First-principles data

Within r2SCAN meta-GGA, a Li-for-Au substitution in Pd5AuIn4 intermetallic (P4/mmm) (site fraction 1/4) is found to have an a-axis lattice constant of 3.283 angstrom, a cell parameter along the c axis of 15.85 angstrom, a ⟨dNN⟩ (dopant site, 14-fold coordination) of 2.958 angstrom and a ΔV_atom/V_atom of -0.504 %.

A Re-for-Sr substitution (6-fold site) in strontium oxyorthosilicate (P4/ncc) (site fraction 1/12) was studied in HSE06 hybrid DFT, where its a-axis lattice constant equals 7.037 angstrom, its cell parameter along the c axis equals 10.70 angstrom, its ⟨dNN⟩ (dopant site, 6-fold coordination) equals 2.604 angstrom and its ΔV_atom/V_atom equals -0.457 %.

Within r2SCAN meta-GGA, an In-for-Sn substitution in ordered Sn0.2Ge0.8 (I4_1/a) (site fraction 1/6) is found to have an a-axis lattice constant of 9.251 angstrom, a cell parameter along the c axis of 5.863 angstrom, a ⟨dNN⟩ (dopant site, 4-fold coordination) of 2.620 angstrom and a ΔV_atom/V_atom of -0.055 %.

ordered Sn0.1875Si0.8125 (Cm) was studied in DFT (PBEsol), where its a-axis lattice constant equals 6.895 angstrom, its lattice constant b equals 3.981 angstrom and its cell parameter along the c axis equals 26.26 angstrom.